Calculated properties

Be4Se3S [I-42m] was studied in HSE06 hybrid DFT, where its formation energy equals -1.0 eV per atom.
trigonal AlBe4C4NSi2 [P3m1, no. 156] was studied in r2SCAN meta-GGA, where its volume equals 9 Å³ per atom.
tetragonal ordered CdSe0.25S0.75 [I4/mmm, no. 139] was studied in HSE06 hybrid DFT, where its calculated band gap equals 0.8 eV.
Within r²SCAN+rVV10, cubic Al3As4CdLi [P-43m, no. 215] is found to have a density of 4.19 g/cm³, an energy above competing phases of 58 meV/atom and a cohesive energy of 3.47 eV/atom.